| formula | system | method | remark | contact hyperfine parameter for O-17 [MHz] | smallest-magnitude ¹⁷O A-tensor principal component [MHz] | principal ¹⁷O hyperfine coupling constant of intermediate magnitude [MHz] | largest-magnitude ¹⁷O A-tensor principal component [MHz] |
|---|---|---|---|---|---|---|---|
| amorphous indium gallium zinc oxide with an atomic ratio of In:Ga:Zn = 1:2:1 | O atom (neighbours Zn at 2.05 Å (which has 4 O), Zn at 2.07 Å (4 O), In at 2.15 Å (4 O), In at 2.17 Å (5 O); 2.92 Å from the defect) at an O vacancy (charge +1; the missing O was bonded to 3 In and 1 Ga; nearest metals In at 2.4 Å, In at 2.4 Å, In at 2.6 Å, Ga at 2.9 Å and Zn at 3.1 Å) | LAK on r²SCAN geometries | not checked against measurements; a learned potential made the glass; it may ionize in a larger cell; this form is never the stable one in HSE06 | -98.0 | -85.0 | -85.0 | -125 |
| amorphous InGaZnO4 with a low mass density of 5.53 g cm⁻³ | O atom (neighbours Zn at 2.00 Å (which has 4 O), Zn at 2.04 Å (4 O), In at 2.14 Å (5 O), In at 2.20 Å (4 O); 3.53 Å from the defect) at an O vacancy holding one H (charge 0; as H on metal; the missing O was bonded to 3 In and 1 Zn; nearest metals In at 1.8 Å, Zn at 2.2 Å, In at 2.5 Å, In at 2.7 Å and In at 2.8 Å) | r²SCAN | not checked against measurements; a learned potential made the glass; it may ionize in a larger cell; this form is never the stable one in HSE06 | -88.0 | -74.0 | -74.0 | -115 |
| amorphous GaZnO_x (Ga/Zn = 1/5) | O atom (neighbours Ga at 1.84 Å (which has 3 O), Zn at 2.00 Å (4 O), Zn at 2.04 Å (4 O), Zn at 2.22 Å (4 O); 2.8 Å from the defect) at an O vacancy (charge +1; the missing O was bonded to 1 Ga and 2 Zn; nearest metals Ga at 1.8 Å, Zn at 1.9 Å, Zn at 2.0 Å, Zn at 3.2 Å and Ga at 3.2 Å) | HSE06 on r²SCAN geometries | not checked against measurements; a learned potential made the glass; this form is never the stable one in HSE06 | -55.0 | -41.9 | -42.2 | -81.0 |
| amorphous GaZnO_x (Ga/Zn = 5/1) | O atom (neighbours Ga at 1.80 Å (which has 3 O), Ga at 1.85 Å (5 O), Zn at 2.07 Å (5 O); 3.24 Å from the defect) at an O vacancy holding one H (charge 0; as H on metal; the missing O was bonded to 3 Ga; nearest metals Ga at 1.5 Å, Ga at 1.8 Å, Ga at 2.1 Å, Ga at 3.2 Å and Ga at 3.7 Å) | r²SCAN | not checked against measurements; a learned potential made the glass; this form is never the stable one in HSE06 | -28.5 | -16.9 | -17.5 | -51.1 |
| amorphous indium gallium zinc oxide with an atomic ratio of In:Ga:Zn = 1:3:6 | O atom (neighbours Ga at 1.82 Å (which has 4 O), Ga at 1.86 Å (3 O), Zn at 1.99 Å (4 O); 2.97 Å from the defect) at an O vacancy holding one H (charge 0; as H on metal; the missing O was bonded to 1 In, 2 Ga and 1 Zn; nearest metals Ga at 1.7 Å, Ga at 1.9 Å, Zn at 1.9 Å, In at 2.6 Å and Ga at 3.2 Å) | LAK on r²SCAN geometries | not checked against measurements; a learned potential made the glass; this form is never the stable one in HSE06 | -49.5 | -35.3 | -35.4 | -77.8 |
| amorphous GaZnO_x (Ga/Zn = 1/1) | O atom (neighbours Ga at 1.90 Å (which has 4 O), Ga at 1.91 Å (4 O), Ga at 1.94 Å (3 O); 5.8 Å from the defect) at an O vacancy holding one H (charge 0; as H on metal; the missing O was bonded to 1 Ga and 3 Zn; nearest metals Zn at 2.0 Å, Zn at 2.0 Å, Ga at 2.0 Å, Zn at 2.1 Å and Zn at 3.6 Å) | LAK on r²SCAN geometries | not checked against measurements; a learned potential made the glass; this form is never the stable one in HSE06 | -75.4 | -67.7 | -67.8 | -90.7 |
| amorphous Ga-Zn oxide (Ga:Zn = 2:1) | O atom (neighbours Ga at 1.86 Å (which has 4 O), Ga at 1.88 Å (4 O), Ga at 2.01 Å (4 O); 2.49 Å from the defect) at an O vacancy (charge +1; the missing O was bonded to 3 Ga; nearest metals Ga at 1.8 Å, Ga at 1.9 Å, Ga at 2.7 Å, Ga at 3.4 Å and Zn at 3.4 Å) | HSE06 on r²SCAN geometries | not checked against measurements; a learned potential made the glass; this form is never the stable one in HSE06 | -65.6 | -59.4 | -59.4 | -78.0 |
| amorphous In-Zn oxide (In:Zn = 2:1) | O atom (neighbours In at 2.10 Å (which has 6 O), Zn at 2.11 Å (5 O), In at 2.12 Å (6 O), In at 2.23 Å (4 O); 2.9 Å from the defect) at an O vacancy (charge +1; the missing O was bonded to 2 In and 1 Zn; nearest metals Zn at 2.0 Å, In at 2.0 Å, In at 2.0 Å, In at 3.6 Å and Zn at 3.6 Å) | HSE06 on r²SCAN geometries | not checked against measurements; a learned potential made the glass; the structure isn't a minimum in HSE06; it may ionize in a larger cell; this form is never the stable one in HSE06 | -77.0 | -64.0 | -64.0 | -103 |
| amorphous indium gallium zinc oxide with an atomic ratio of In:Ga:Zn = 1:1:2 | O atom (neighbours Ga at 1.82 Å (which has 3 O), Zn at 1.99 Å (4 O), Zn at 2.12 Å (4 O), In at 2.28 Å (6 O); 3.05 Å from the defect) at an O vacancy (charge +1; the missing O was bonded to 1 In and 2 Ga; nearest metals Ga at 1.8 Å, In at 2.3 Å, Ga at 3.0 Å, Zn at 3.1 Å and Ga at 3.4 Å) | r²SCAN | not checked against measurements; a learned potential made the glass; it may ionize in a larger cell; this form is never the stable one in HSE06 | -48.2 | -41.6 | -41.6 | -61.5 |
| glassy Ga2O3 | O atom (neighbours Ga at 1.86 Å (which has 5 O), Ga at 1.89 Å (3 O), Ga at 1.93 Å (5 O); 3.71 Å from the defect) at an O vacancy holding two H (charge +1; as one H on metal and a hydroxyl; the missing O was bonded to 3 Ga; nearest metals Ga at 2.0 Å, Ga at 2.2 Å, Ga at 2.6 Å, Ga at 2.7 Å and Ga at 2.9 Å) | HSE06 on r²SCAN geometries | not checked against measurements; a learned potential made the glass; this form is never the stable one in HSE06 | -75.4 | -65.0 | -65.9 | -95.3 |
| amorphous In-Ga-Zn oxide (In:Ga:Zn = 5:1:6) | O atom (neighbours Ga at 1.96 Å (which has 4 O), Zn at 2.00 Å (4 O), In at 2.23 Å (6 O); H at 1.94 Å; 1.94 Å from the defect) with the most spin in its sphere at interstitial H (charge 0; as H on metal; nearest metals Ga at 1.8 Å, Zn at 2.6 Å, Zn at 2.7 Å, Ga at 2.7 Å and In at 3.1 Å) | r²SCAN | a learned potential made the glass; this form is never the stable one in HSE06 | -86.0 | -28.0 | -30.0 | -198 |